Calculated properties

1. tetragonal Sc₂Rh₅P₂ [P4/mmm]: r2SCAN lattice constant a 3.993 Å, lattice constant c 8.394 Å
2. W₂Mo₃S₂Se₈, 2D sheet: r2SCAN ionization energy 5.6 eV
3. HfAuN, (010) film, about 10 Å thick (on the ordered crystal's own axes), with Cu for the outermost Au: r2SCAN theoretical band gap 0.0 eV
4. TiFeCoGa [F-43m], neutral Fe-on-Co antisite, 32-atom cell: HSE06 density of states within about 0.4 eV of the Fermi level 0.174 states/eV per atom
5. hexagonal Ru₂IrCo [P6̄m2], Pt substitutional on Co (PtCo), dopant: Pt, 12.5%: HSE03 (remark: doubtful) largest spin moment on one atom 2.227 μB
6. alpha-copper(II) orthovanadate [P1̄], Bi substitutional on vanadium (Bi_V), 1 in every 4 substituted: r2SCAN (remark: doubtful) lattice constant a 5.201 Å, lattice constant b 5.528 Å, lattice constant c 6.486 Å, mean distance from the doped site to its 4 nearest neighbours 2.034 Å, change in volume per atom 3.532 %
7. tetragonal PtNi₂Ga [I4̄m2], neutral Ga-on-Pt antisite (GaPt), 32-atom supercell, elemental reference states: HSE06 (remark: doubtful: it includes the strain energy of another functional's geometry) formation energy -0.3 eV
8. orthorhombic Sr₄TaNb₃O₁₄ [Amm2]: PBEsol electron effective mass 0.64 electron masses
9. monoclinic HfZrAs₂S₂ [C2], neutral Zr-on-Hf antisite (ZrHf), cell size N_atoms = 30: HSE06 density of states within about 0.4 eV of the Fermi level 0.131 states/eV per atom
10. cubic TaIrGe [P4̄3m]: PBEsol volume 18 Å³ per atom
11. cubic Pd₃Bi₂S₂ [I2₁3], neutral native Pd interstitial (Pdᵢ), 28-atom supercell, elemental reference states: PBEsol formation energy 0.6 eV
12. hexagonal Pt₂BiSb [P6̄m2], neutral Bi-on-Sb antisite (BiSb), 32-atom supercell, elemental reference states: HSE06 (remark: doubtful: it includes the strain energy of another functional's geometry) formation energy 0.2 eV
13. tetragonal Be₂CuGaS₄ [I4̄2m], Si substitutional on Ga (SiGa), 1 in every 4 substituted: HSE06 theoretical widest gap near the Fermi level 2.475 eV, theoretical gap between filled and empty levels 0.000 eV
14. orthorhombic Pd₃CuGa₂ [Ibam], (010) face, 6.6 Å thick: HSE12s (remark: doubtful: it includes the strain energy of another functional's geometry) surface energy 1.1 J/m²
15. orthorhombic AlNbO₄ (aluminum orthoniobate) [P2₁2₁2]: HSEsol theoretical band gap 3.8 eV
16. tetragonal CoPtNi₂ [I4̄m2], (100) face, 7.2 Å thick: r2SCAN (remark: doubtful) density of states within about 0.2 eV of the Fermi level 0.992 states/eV per atom
17. tetragonal Ti₂VSn [P4/mmm], (110) face, 7.0 Å thick: HSE03 theoretical band gap 0.0 eV
18. YCo2Si2 [I4/mmm], Fe substituting for Co, 10% Fe: r2SCAN lattice constant a 3.861 Å, lattice constant c 9.698 Å, mean distance from the doped site to its 4 nearest neighbours 2.241 Å, change in volume per atom 0.177 %
19. tetragonal ScPt₂In [P4/mmm], (110) face, 21.9 Å thick: LDA density of states within about 0.2 eV of the Fermi level 0.435 states/eV per atom
20. SrPbTi2O6 [C2/m], neutral O vacancy (site 1 of 6), 40-atom cell: DD-r²SCANH theoretical widest gap near the Fermi level 2.435 eV, theoretical gap between filled and empty levels 1.992 eV; vs observed: Pb0.5Sr0.5TiO3 (alloy): optical gap = 3.55 eV (film)
21. monoclinic Ti₃PtSi₄ [Pm], Mo substitutional on Ti (MoTi) (site 3 of 3), 1 in every 12 substituted: PBEsol substitution energy 1.0 eV
22. cubic PtZn₇ [Fm3̄m], neutral Zn-on-Pt antisite (ZnPt), cell size N_atoms = 32: HSE06 density of states within about 0.4 eV of the Fermi level 0.258 states/eV per atom
23. hexagonal CrB₂ (chromium diboride) [P6₃/mmc]: r2SCAN lattice constant a 2.902 Å, lattice constant c 12.73 Å
24. tetragonal Ca₂Ir₄ZnSi₃ [P4̄m2], As substitutional on Si (AsSi) (4-fold site), 1 in every 9 substituted: LDA (remark: doubtful: it includes the strain energy of another functional's geometry) substitution energy 0.7 eV